Formula & Space group & Case & Functional & Remark & Result \\
\hline
SrNiGa$_{3}$ intermetallic & #107 & (100) face, 4.3 Å slab & r²SCAN & - & ⟨d$_{NN}$⟩ 2.490 Å; film thickness t from the outermost nuclear positions 2.760 Å; shortest nearest-neighbor distance 2.302 Å \\
SrCoNi$_{2}$ intermetallic & #166 & (11$\bar{2}$0) face, 6.0 Å slab & GGA-PBEsol & - & ⟨d$_{NN}$⟩ 2.433 Å; film thickness t from the outermost nuclear positions 4.209 Å; shortest nearest-neighbor distance 2.273 Å \\
NiAl$_{2}$ intermetallic & #139 & (100) face, 10.0 Å slab & r²SCAN & - & ⟨d$_{NN}$⟩ 2.392 Å; film thickness t from the outermost nuclear positions 8.562 Å; shortest nearest-neighbor distance 2.306 Å \\
Ta$_{4}$Mo intermetallic & #87 & (100) face, 18.2 Å slab & r²SCAN & - & ⟨d$_{NN}$⟩ 2.734 Å; film thickness t from the outermost nuclear positions 17.19 Å; shortest nearest-neighbor distance 2.684 Å \\
Ba$_{2}$CaIn$_{2}$Sb$_{4}$ (barium calcium indium antimonide) & #12 & (010) face, 7.7 Å slab & r²SCAN & - & ⟨d$_{NN}$⟩ 3.030 Å; film thickness t from the outermost nuclear positions 5.822 Å; shortest nearest-neighbor distance 2.784 Å \\
ScIn$_{3}$GaN$_{5}$ (scandium indium gallium nitride) & #160 & (11$\bar{2}$0) face, 3.4 Å slab & HSE & - & ⟨d$_{NN}$⟩ 1.952 Å; film thickness t from the outermost nuclear positions 2.004 Å; shortest nearest-neighbor distance 1.828 Å \\
CaTiN$_{2}$ (calcium titanium nitride) & #59 & (100) face, 5.4 Å slab & HSE & - & ⟨d$_{NN}$⟩ 1.992 Å; film thickness t from the outermost nuclear positions 3.815 Å; shortest nearest-neighbor distance 1.768 Å \\
Pt5Ni & - & (010) film, about 12 Å thick, with Ir for the outermost Pt & GGA-PBEsol & - & ⟨d$_{NN}$⟩ 2.623 Å; distance between the outermost atomic planes 9.357 Å; separation between a replacement atom and the closest atom in the rest of the thin film 2.571 Å \\
Ti$_{2}$IrGe$_{2}$ (titanium iridium germanide) & #12 & (001) face, 8.4 Å slab & r²SCAN & - & ⟨d$_{NN}$⟩ 2.523 Å; film thickness t from the outermost nuclear positions 6.980 Å; shortest nearest-neighbor distance 2.446 Å \\
Sc$_{2}$MnRh$_{3}$ intermetallic & #164 & (11$\bar{2}$0) face, 8.8 Å slab & GGA-PBEsol & - & ⟨d$_{NN}$⟩ 2.621 Å; film thickness t from the outermost nuclear positions 6.791 Å; shortest nearest-neighbor distance 2.560 Å \\
Co8In & I4/mmm & (001) surface, 3.6 Å film & GGA-PBEsol & - & ⟨d$_{NN}$⟩ 2.363 Å; film thickness t from the outermost nuclear positions 3.024 Å; shortest nearest-neighbor distance 2.313 Å \\
VPd intermetallic & #129 & (100) face, 9.2 Å slab & r²SCAN & doubtful: the cells may be in different spin or electronic states, so their differences needn't come from the stated change & ⟨d$_{NN}$⟩ 2.544 Å; film thickness t from the outermost nuclear positions 7.827 Å; shortest nearest-neighbor distance 2.520 Å \\
SrPtWO6 & P312 & (11-20) surface, 5.2 Å film & HSE & - & ⟨d$_{NN}$⟩ 1.867 Å; film thickness t from the outermost nuclear positions 4.916 Å; shortest nearest-neighbor distance 1.741 Å \\
vacancy-ordered double perovskite Rb$_{2}$ZrCl$_{6}$ & - & (111) face, 11.7 Å slab & HSE & - & ⟨d$_{NN}$⟩ 2.700 Å; film thickness t from the outermost nuclear positions 8.826 Å; shortest nearest-neighbor distance 2.450 Å \\
Nb$_{2}$MoTe$_{6}$ (niobium molybdenum telluride) & #12 & atomically thin sheet, 2L & r2SCAN+D3(BJ) & - & ⟨d$_{NN}$⟩ 2.723 Å; distance between the outermost atomic planes 11.00 Å; mean layer spacing 6.981 Å \\
scheelite-type LiBiF$_{4}$ & - & (001) face, 11.2 Å slab & HSE & - & ⟨d$_{NN}$⟩ 1.971 Å; film thickness t from the outermost nuclear positions 10.09 Å; shortest nearest-neighbor distance 1.853 Å \\
ScAuZnIn intermetallic & #216 & (110) face, 11.7 Å slab & r²SCAN & - & ⟨d$_{NN}$⟩ 2.829 Å; film thickness t from the outermost nuclear positions 10.29 Å; shortest nearest-neighbor distance 2.797 Å \\
Ta$_{2}$CoSi$_{2}$ (tantalum cobalt silicide) & #12 & (100) face, 8.4 Å slab & r²SCAN & - & ⟨d$_{NN}$⟩ 2.410 Å; film thickness t from the outermost nuclear positions 7.868 Å; shortest nearest-neighbor distance 2.171 Å \\
AuPd$_{2}$InSn$_{2}$ intermetallic & - & thin film exposing the (10$\bar{1}$0) face, thickness: approx. 12 Å, indexing: ordered cell, substitution: Pb for outermost Sn & GGA-PBEsol & doubtful: the cells may differ in a second way, such as a distortion that only some of them made, so their differences needn't come from the stated change & ⟨d$_{NN}$⟩ 2.742 Å; distance between the outermost atomic planes 11.00 Å; separation between a replacement atom and the closest atom in the rest of the thin film 3.000 Å \\
Li2PtBr6 & P-31m & sheet, 3 layers & HSE06+D3 & - & ⟨d$_{NN}$⟩ 2.518 Å; distance between the outermost atomic planes 15.66 Å; mean layer spacing 6.389 Å \\
PdNi intermetallic & - & thin film exposing the (001) face, approximately 9 Å thick, {311} in cubic notation, with cobalt replacing the outermost palladium & GGA-PBEsol & - & ⟨d$_{NN}$⟩ 2.384 Å; distance between the outermost atomic planes 6.353 Å; separation between a replacement atom and the closest atom in the rest of the thin film 2.335 Å \\
Cs$_{2}$Ni$_{3}$S$_{4}$ (cesium nickel sulfide) & #69 & (110) face, 10.1 Å slab & r²SCAN & - & ⟨d$_{NN}$⟩ 2.441 Å; film thickness t from the outermost nuclear positions 8.358 Å; shortest nearest-neighbor distance 2.093 Å \\
Hf$_{2}$TiGe$_{2}$ (hafnium titanium germanide) & #127 & (100) face, 10.3 Å slab & r²SCAN & - & ⟨d$_{NN}$⟩ 2.655 Å; film thickness t from the outermost nuclear positions 8.990 Å; shortest nearest-neighbor distance 2.583 Å \\
SrRhCoAs$_{2}$ (strontium rhodium cobalt arsenide) & #119 & (100) face, 5.9 Å slab & GGA-PBEsol & - & ⟨d$_{NN}$⟩ 2.474 Å; film thickness t from the outermost nuclear positions 4.761 Å; shortest nearest-neighbor distance 2.208 Å \\